Simulation summary

We ran HSE06 on trigonal Sn2TiHfC4 (P3m1, No. 156) and found that its theoretical min. direct gap is 2.068 eV. When orthorhombic AuCaSi (Pmma, No. 51) is calculated with PBEsol, the wavenumber of the lowest-lying optical phonon at the Brillouin zone centre (negative if imaginary) is 46.88 cm^-1, the λe-ph is 0.322 and the electronic mean free path at T = 300 K is 10.39 nm. When hexagonal CuNb (P63/mmc, No. 194) is calculated with TM, the V/N is 16 Å³ per atom. When tetragonal Sn2HgNiY (I-4m2, No. 119) is calculated with HISS, the V/N is 22 Å³ per atom. When iridium (+1.6% biaxial strain in the (111) plane) is calculated with MEAM (force field), the strain energy is 17.31 meV atom⁻¹ and the half-trace of the in-plane stress tensor (compression negative) is 11.73 GPa. When rhombohedral CuSrGe2 (R-3m, No. 166) is calculated with PBEsol, the intrinsic resistivity at 300 K is 21 μΩ cm. When orthorhombic AlInPSb (Pmm2, No. 25) is calculated with HSE06, the theoretical bandgap is 0.9 eV. When monoclinic SnCaKRbO4 (P2/m, No. 10) is calculated with PBEsol, the V/N is 15 Å³ per atom. When tetragonal NiPt3Mn4 (P4/mmm, No. 123) is calculated with MACE-MPA-0 (machine-learned potential), the V/N is 14 Å³ per atom. When tetragonal ordered MgSe0.25Te0.75 (I-42m, No. 121) is calculated with HSE06, the theoretical min. direct gap is 3.103 eV. We ran PBEsol on LaAs2O4Br (P4/mmm) and found that its V/N is 15 Å³ per atom. When trigonal PtHf3Se8 (P-3m1, No. 164) (-1.6% biaxial strain in the (0001) plane) is calculated with r2SCAN+D3(BJ), the strain energy is 6.313 meV atom⁻¹ and the half-trace of the in-plane stress tensor (compression negative) is -2.655 GPa.